Calculated properties

1. F-43m GaP containing 7.7×10²⁰ cm⁻³ of Se_P defects (3.12% of P sites), periodic array of neutral dopants, at the undoped r2SCAN lattice, no spin-orbit coupling: r2SCAN (remark: the same calculation in HSE06 missed its lab check) m*<sub>e</sub>,opt of the undoped host in the RBA at matched carrier density 0.420 mₑ, rigid-band unscreened plasma energy of the pristine host at equal electron density 1.59 eV